## (100) W3Ta2Si10 surface in C2/m, film thickness 12.5 Å
DFT-LDA results
density of states N(E) averaged over approximately EF ± 0.2 eV: 0.391 states/eV per atom

## Al2SrBa2As4 in P-1, neutral vacant Ba site, supercell of 36 atoms
r2SCAN meta-GGA results
remark: doubtful: the result may have an error that comes from the set-up or the analysis
average outward displacement of the defect's nearest neighbors: -0.035 Å

## (100) MnSn2Te4 surface in C2/m, film thickness 20.3 Å
PBEsol+DMFT results
largest paramagnetic-state d-shell local moment at long times: 3.759 μ_B
largest instantaneous d-shell magnetic moment: 3.875 μ_B

## (010) Al2InSb3 surface in Cc, film thickness 6.7 Å
DFT (PBEsol) results
conduction band minimum below the vacuum level: 4.73 eV